Computed values

Within mBEEF, CsPuCO₅ (P6₃/mmc) (remark: doubtful: it includes the strain energy of another functional's geometry) is found to have a formation energy from the elements of -2.54 eV/atom.
Hf₂VSi₂ (P4/mbm) was studied in DFT (r2SCAN), where its formation energy from the elements equals -0.77 eV/atom.